First-principles data

WC run on GaFeMnV in No. 216 finished: density of states within about 0.2 eV of the Fermi level = 0.667 states/eV per atom, mean Fermi velocity = 1.954 10⁵ m/s, spin polarisation near the Fermi level = -85.77 %, largest spin moment on one atom = 0.805 μB
N12 run on HgCuCd2Te4 in No. 25 finished: density of states within about 0.4 eV of the Fermi level = 0.474 states/eV per atom
DFT-PBEsol run on In6N4PAs in No. 156 (remark: without LO-TO splitting) finished: highest zone-center phonon = 529 cm-1
MACE-MPA-0 (machine-learned potential) run on W5Ta2Nb in No. 6 finished: lowest optical phonon at the zone centre (negative if imaginary) = 129.6 cm⁻¹
mTASK run on AlNiTcTi in No. 216 finished: density of states within about 0.2 eV of the Fermi level = 0.081 states/eV per atom
MACE-MPA-0 (machine-learned potential) run on HgCa3 in No. 63 finished: volume = 34.9 Å³/atom
DFT (LDA) run on WSn3Te2S2Se4 in No. 6 finished: density of states within about 0.4 eV of the Fermi level = 0.314 states/eV per atom
PET-MAD-S 1.6 (machine-learned potential) run on B2NSb, sheet, +1.5% biaxial strain in its plane (remark: without LO-TO splitting) finished: highest zone-center phonon = 1133 cm-1
DFT-PBEsol run on ZrLi2Cs2Se4 in No. 21 (remark: without LO-TO splitting) finished: highest zone-center phonon = 404 cm-1
AM05 run on Cs2H2SSe in P-1 finished: computed band gap = 2.92 eV
DFT-HSE06 run on C4H12I4N2 in No. 2, under 3 GPa (remark: without LO-TO splitting) finished: highest zone-center phonon = 3293 cm-1
DFT-HSE06 run on Cd4Mg2Se2S3Te in No. 8 finished: computed smallest direct gap = 1.823 eV
vdW-DF-cx run on Ag4SeF2 in No. 10 finished: formation energy = -0.58 eV/atom
DFT-r2SCAN run on Cu2Cd4S5O in No. 12 (remark: doubtful: it includes the strain energy of another functional's geometry) finished: formation energy = -0.44 eV/atom
DFT-PBEsol run on Si4Ge3Sn in No. 25, (010)-plane biaxial strain: +4.5%, cell clamped out of plane (remark: without LO-TO splitting) finished: highest zone-center phonon = 364 cm-1
DFT (LDA) run on CuY3O in No. 127 finished: lowest optical phonon at the zone centre (negative if imaginary) = 60.30 cm⁻¹